According to DFT (PBEsol), CdSnGe2O7 in C2 has a heat of formation of -1.64 eV per atom.